Computed values

compound; case; method; remark; segregation energy from its most stable site in bulk Ru (negative if bound) [eV]
C interstitial at the asymmetric 22° (10 -9 -1 7)/(5 -11 6 7) grain boundary in hcp Ru; site ranked 9 of 101 from the most stable by a learned potential, 0.84 solute atoms per nm²; DFT (PBEsol); "not checked against measurements; it moved off that site as it relaxed"; -1.65